Simulation summary

[r²SCAN] Al2SnO4 (Ama2), (211) surface: γ_surf = 1.2 J m-2
[r²SCAN] Rh2PtGe3(001) surface (Pnma): γ_surf = 1.7 J m-2
[r²SCAN] Mn3ZnC (Pm-3m), (100) surface: γ_surf = 1.7 J m-2
[r2SCAN+U+rVV10] CsMoTcO7(100) surface (Pnnm): γ_surf = 0.2 J m-2
[r²SCAN] W2Tc3(301) surface (P42/mnm): γ_surf = 3.3 J m-2
[PBEsol] Mg3Pd13Si2 (P4/mmm), (100) surface: γ_surf = 1.7 J m-2
[r²SCAN] AgHf3Ti6S18 (P-3m1), (0001) surface: γ_surf = 0.1 J m-2
[r²SCAN] Ag7RhP8N16(11-1) surface (P2) (remark: may be polar): γ_surf = 1.3 J m-2
[r²SCAN] Cd2I2BrCl(021) surface (Cmc21): γ_surf = 0.1 J m-2
[r²SCAN] scandium monogermanide(001) surface (Cmcm): γ_surf = 1.3 J m-2
[r²SCAN] Mg2Ni2Al(001) surface (I4/mmm), non-spin-polarized: γ_surf = 0.8 J m-2
[r2SCAN+rVV10] GeTe3(120) surface (Pmm2): γ_surf = 0.3 J m-2